Crystal & Symmetry & Case & Functional & Remark & Average DOS within approximately ±0.4 eV of the Fermi level [states/eV per atom] \\
\hline
hexagonal Nb$_{3}$S$_{4}$ & P6$_{3}$/m & neutral vacancy on the sulfur sublattice (V$_{\mathrm{S}}$) (6-fold site), 28-atom host supercell & LDA & doubtful & 0.422 \\